Simulation summary

Crystal & System & Theory & Remark & log10 of the reverse rate constant in s⁻¹ at 300 °C, per site at unit coverages \\
\hline
dissociation of adsorbed CH$_{3}$CH$_{2}$OH into adsorbed CH$_{3}$CHOH and H on CO-precovered Mo(110) (10.7 CO per nm²) & in-plane cell area 1.12 nm² & harmonic transition-state theory on r2SCAN+rVV10//rev-vdW-DF2 & the same calculation in rev-vdW-DF2 missed its lab check on clean surfaces' barriers; includes a transfer of charge that depends on the cell, and is probably overstated & 2.6 \\